Crystal, System, Functional, Remark, ³⁵Cl isotropic hyperfine coupling constant [MHz], Anisotropic HFCC b for ³⁵Cl (A∥ = a_iso + 2b) [MHz]
bixbyite Y2O3, "chlorine incorporated on the oxygen sublattice, charge 0, spin 1/2, about C1 symmetry, nucleus: Cl with 4 Y at 2.53 to 2.75 Å and 1 O at 2.89 Å, part of the defect, 2.64 Å from the atom with the most spin", PBEsol on HSE06 geometries, the isotropic part lacks core polarization; in a test radical the isotropic part was over 25% off the all-electron value, 13.8, 0.55